Calculated properties

When RbLaS₂ in R-3m is calculated with WC, the electron effective mass is 0.65 m_e.

When C₅FeO₅ in C2/c (pressure: 0.5 GPa) is calculated with rVV10, the electron effective mass is 4.51 m_e.

We ran HSE06+D3 on C₄H₁₁NO₂S in Pmn2₁ (+1.12% shear deformation between [100] and [001]) and found that its electron effective mass is 1.02 m_e.

We ran HSE06+D3 on C3H12AlN in R3m and found that its electron effective mass is 1.67 m_e.

We ran DFT (PBEsol) on Sr₂Ca₂Sb₂S in I4/mmm (+4.5% shear deformation between [001] and [110]) and found that its electron effective mass is 0.24 m_e.

When SrGeF₆ (strontium hexafluorogermanate) in Fm-3m is calculated with DFT (PBEsol), the electron effective mass is 0.67 m_e.

We ran DFT (r2SCAN) on Ca₂NiPdO₆ in R-3 (R-3-type order, 100% pairs of dissimilar atoms) and found that its electron effective mass is 5.04 m_e.

We ran r²SCAN-L on carbon dioxide phase III (+2.4% uniaxial deformation along [100], cell otherwise fixed) and found that its electron effective mass is 0.74 m_e.

We ran DFT (PBEsol) on ordered Hg₀.₂₅Zn₀.₇₅S in P3m1 ((0001)-plane biaxial strain: -2%) and found that its electron effective mass is 0.13 m_e.

We ran DFT (r2SCAN) on Ca2AuP in R3m and found that its electron effective mass is 0.48 m_e.

When C₄H₁₀N₂O₄ in Pccn ((010)-plane biaxial strain: -2%) is calculated with HSE06+D3(BJ), the electron effective mass is 3.04 m_e.

We ran DFT (r2SCAN) on 9R-zinc(II) sulfide and found that its electron effective mass is 0.20 m_e. When ZnS (phase not stated) is measured, the electron mass is 0.28 m_e (300 K).

When Ba2SrCdTe4 in P2/m is calculated with hybrid DFT (HSE06), the electron effective mass is 0.17 m_e.

We ran OFR2 on CdTiSO₆ in P-31c and found that its electron effective mass is 1.05 m_e.

When S (sulphur) in Pnnm (pressure: 1.5 GPa) is calculated with rev-vdW-DF2, the electron effective mass is 0.50 m_e.

We ran vdW-DF on ordered Ga₀.₂Al₀.₈As in I-4m2 (ε_[110] = +2%, uniaxial) and found that its electron effective mass is 0.17 m_e.

When Mg6GeO8 in Fm-3m (+1.6% biaxial strain in the (001) plane, other dimensions held) is calculated with DFT (r2SCAN), the electron effective mass is 0.37 m_e.

When Na₂CdBr₄ in Cmmm (ε_[001] = -2.25%, uniaxial) is calculated with DFT (PBEsol), the electron effective mass is 0.35 m_e.

We ran DFT (r2SCAN) on MgZrTe₂ in P6₃/mmc (pressure: 0.5 GPa) and found that its electron effective mass is 0.63 m_e.

When B-tantalum(V) oxide (-4.5% uniaxial deformation along [100], cell otherwise fixed) is calculated with hybrid DFT (HSE06), the electron effective mass is 1.21 m_e.

When MgBe₃Ge₄P₈ in C2 (-2.25% biaxial (001) strain at constant perpendicular cell length) is calculated with hybrid DFT (HSE06) (remark: doubtful), the electron effective mass is 0.33 m_e.

We ran GLLB-SC on Ba3ZnAs2O in P4/mmm (at 0.5 GPa) and found that its electron effective mass is 0.47 m_e.

When C₂ClNO in P-1 is calculated with HSE06+D3, the electron effective mass is 4.35 m_e.

We ran DFT (PBEsol) on ZrSiS₄ in I4₁/a and found that its electron effective mass is 0.40 m_e.